Computed values

When a Ga atom (bonded to 4 O; 3.33 Å from the defect) at an O vacancy (charge 0; the missing O was bonded to 3 In and 1 Zn; nearest metals Zn at 1.7 Å, In at 1.8 Å, In at 2.6 Å, In at 3.1 Å and In at 3.3 Å) in melt-quenched amorphous InGaZnO4 (quench rate 3 K/ps) is calculated with r²SCAN (remark: such values missed their lab check; a learned potential made the glass), the nuclear quadrupole coupling constant C_Q of ⁷¹Ga is 8.7 MHz and the ηQ is 0.78.
When an isolated pair of neutral Ni and Sn atoms (lowest electronic state found, spin-unrestricted) is calculated with scalar-relativistic r2SCAN, the ⟨S²⟩ at 1.3 Å is 2.07, the ⟨S²⟩ at 1.4 Å is 2.01, the ⟨S²⟩ at 1.5 Å is 0.00, the ⟨S²⟩ at 1.6 Å is 0.00, the ⟨S²⟩ at 1.8 Å is 0.00 and the ⟨S²⟩ at 2 Å is 0.13.
When CH3OH* → CH3* + OH* over the Si-terminated (011) facet of PtSi (b < a < c) is calculated with rev-vdW-DF2, the TS C···O distance (bond cleavage) is 2.08 Å, the magnitude of the imaginary vibrational wavenumber at the saddle point, slab kept rigid is 386 1/cm, the net charge on the adsorbate at the saddle point (Bader partitioning) is -0.43 e and the zero-point energy correction to the forward activation energy is -0.15 eV.
When a N_i center in copper dialuminide [I4/mcm, tetragonal] (most stable position, N coordination: 4 Al) is calculated with r²SCAN, the QTAIM atomic charge q(N) is -2.42 e and the volume of the N atom's Bader basin is 15.5 Å^3.